Calculated properties

GGA-PBE gives Pb₄SeTe₅Zn₂ in #6 (-2.4% biaxial strain parallel to (010), zero out-of-plane strain) (remark: doubtful) a mean electron mass of 0.38 m_e.

GGA-PBEsol predicts that InKP₂S₇ in #5 ((001) biaxial strain, ε = -0.75%) has a mean electron mass of 1.22 m_e.

rSCAN gives MgO₆Sn₅ in #6 a mean electron mass of 0.45 m_e.

optB86b-vdW predicts that AsLi₆P in #187 ((101̄0) biaxial strain, ε = +1.5%) has a mean electron mass of 0.30 m_e.

GGA-PBEsol predicts that GeLi₄O₈SiZn₂ in #6 has a mean electron mass of 0.42 m_e.

r²SCAN gives Li₂O₃Ti in #15 a mean electron mass of 1.05 m_e.

GGA-PBEsol predicts that a 2D sheet of HfPtS₂Se₂ (biaxial strain ε∥ = +1.6%) has a mean electron mass of 0.41 m_e.

GGA-PBE gives a sheet of MnCl2 (on the lattice of MgCl2) a mean electron mass of 1.37 m_e.